Simulation summary

Formula & Space group & System & Theory & Computed band-gap energy [eV] & experiment \\
\hline
Li2SiSe2S & Cmc21 & - & vdW-DF2 & 2.15 & - \\
InSbTe2 & C2/m & - & DFT-LDA & 0.00 & - \\
CrAl & Fd-3m & -1.5% biaxial strain in the (110) plane & GW (G0W0@HSE06) & 1.11 & - \\
Sr6TeS4Se & C2/m & at 1 GPa & r2SCAN meta-GGA & 2.47 & - \\
Rb2MgCaF6 & Fm-3m & - & TPSSh & 8.41 & - \\
SiO2 & P6322 & -2.4% uniaxial strain along [0001], other dimensions held & WC & 5.73 & unstrained SiO2 (amorphous, fused silica): band gap 8.9 eV \\
Co4Ag3Al & Cm & spins ferromagnetic & r2SCAN meta-GGA & 0.00 & - \\
TiPt2Si6 & P-3m1 & - & LAK & 0.00 & - \\
Sr4PbSe5 & I4/mmm & - & HSE06 hybrid DFT & 1.82 & - \\
TiC & P-6m2 & on the lattice of WC & HSE06 hybrid DFT & 0.00 & - \\
La2TaNbO8 & C2 & - & GW (G0W0@HSE06) & 5.96 & - \\
NbCo2 & P63/mmc & -1.5% uniaxial strain along [0001], other dimensions held & HSE06 hybrid DFT & 0.00 & unstrained NbCo2 (MgCu2 type, Fd-3m): band gap 0 eV (a metal, no gap) \\
Sr2TeCl2 & R-3m & - & DD-PBE0 & 4.43 & - \\
Hf6Ga2B & P4/mmm & - & r2SCAN meta-GGA & 0.00 & - \\
Al7PSb6 & I-4m2 & +1.5% uniaxial strain along [100] & HSE06 hybrid DFT & 1.35 & - \\
Fr2PtF5 & P4/mmm & - & r2SCAN+rVV10 & 0.00 & - \\